[r2SCAN+rVV10 with HSE06 band edges] OsAl₂ (001)/Bi₁₂SiO₂₀ (100): valence band offset ΔEv (positive if lower in Bi₁₂SiO₂₀) = 1.77 eV, conduction band offset ΔEc (positive if lower in Bi₁₂SiO₂₀) = -0.569 eV
[r2SCAN+rVV10 with HSE06 band edges] P63/mmc MoSe2(0001) on C2/m Al2O3(100): valence band offset ΔEv (positive if lower in Al₂O₃) = 2.48 eV, conduction band offset ΔEc (positive if lower in Al₂O₃) = -2.76 eV